a single Cu atom adsorbed at an A-type, square-microfaceted step of Re(0001) was studied in RPBE (remark: the same calculation in r2SCAN+rVV10 missed its lab check on barriers), where its migration barrier on the upper terrace, by hopping equals 0.150 eV, its edge-diffusion activation barrier at the lower step edge (hop mechanism) equals 0.539 eV, its Ea for step descent by hopping (initial state at the upper step edge) equals 0.270 eV, its ESB for a descending hop (descent transition state relative to terrace transition state) equals 0.152 eV, its downhill exchange barrier at the step, from the upper edge equals 0.893 eV and its step-edge (Ehrlich–Schwoebel) barrier for interlayer exchange, descent saddle minus terrace saddle equals 0.775 eV.
a single Mo adatom at a B step (with a triangular microfacet) of Ag(111) was studied in DFT (PBEsol) (remark: the same calculation in r2SCAN+rVV10 missed its lab check on barriers; the adatom is metastable, as it's lower once it enters or rearranges the surface), where its migration barrier on the upper terrace, by hopping equals 0.023 eV, its edge-diffusion activation barrier at the lower step edge (hop mechanism) equals 0.320 eV, its Ea for step descent by hopping (initial state at the upper step edge) equals 0.534 eV, its ESB for a descending hop (descent transition state relative to terrace transition state) equals 0.513 eV, its downhill exchange barrier at the step, from the upper edge equals 0.078 eV and its step-edge (Ehrlich–Schwoebel) barrier for interlayer exchange, descent saddle minus terrace saddle equals 0.057 eV.